{"formula": "NdCoGe", "sg": "P4/nmm, tetragonal", "xc": "r2SCAN+DMFT at 600 K with a fixed double counting", "remark": "with mostly assumed scattering", "paramagnet's power factor at 600 K by DMFT [μW/(cm K²)]": 0.0}
{"formula": "CaMnSb₂", "sg": "P4/nmm, tetragonal", "xc": "r2SCAN+DMFT at 600 K with a fixed double counting", "remark": "with mostly assumed scattering", "paramagnet's power factor at 600 K by DMFT [μW/(cm K²)]": 0.0, "paramagnet's electronic thermal conductivity at 600 K by DMFT [W/(m K)]": 31.7}
{"formula": "CuRuO₄", "sg": "Cmmm, orthorhombic", "case": "double counting: following, bands: r2scan, kelvin: 600", "xc": "r2SCAN+DMFT at 600 K", "remark": "with mostly assumed scattering", "paramagnet's power factor at 600 K by DMFT [μW/(cm K²)]": 0.1, "paramagnet's electronic thermal conductivity at 600 K by DMFT [W/(m K)]": 18.2}
{"formula": "FeCo₅Ga₄", "sg": "R3̄m, rhombohedral", "case": "double counting: fixed, bands: r2scan, kelvin: 600", "xc": "r2SCAN+DMFT at 600 K with a fixed double counting", "remark": "sensitive to the assumed scattering", "paramagnet's power factor at 600 K by DMFT [μW/(cm K²)]": 5.3}